Simulation summary

r2SCAN+rVV10 run on Rb4CuO2I2 (Fmmm, No. 69) finished: net magnetic moment = 0.00 μB per atom
HSE run on CsCr3O8 (P-3m1, No. 164) finished: net magnetic moment = 0.00 μB per atom
r²SCAN run on NaLi(BF4)2 (I-4, No. 82) finished: net magnetic moment = 0.00 μB per atom
r²SCAN run on potassium hexafluorouranate(IV) (P-62m, No. 189) finished: net magnetic moment = 0.00 μB per atom
r²SCAN run on Li4CoCl6F (F-43m, No. 216) finished: net magnetic moment = 0.00 μB per atom
r2SCAN+U run on RbFeCrF6 (I-4m2) finished: net magnetic moment = 0.78 μB per atom
GGA-PBE run on NpOsPt (Cm) finished: net magnetic moment = 1.17 μB per atom
r²SCAN run on Ta2WSiC (Cmcm, No. 63) finished: net magnetic moment = 0.00 μB per atom
r2SCAN+rVV10 run on Au2SiTe (P-4m2, No. 115) finished: net magnetic moment = 0.00 μB per atom
r2SCAN+rVV10 run on CsCu(OH)3 (Cmcm, No. 63) finished: net magnetic moment = 0.00 μB per atom
GGA-PBE run on titanium disulphide (P-3m1, No. 164) finished: net magnetic moment = 0.00 μB per atom
r2SCAN+rVV10 run on niobium trisulphide (P21/m, No. 11) finished: net magnetic moment = 0.00 μB per atom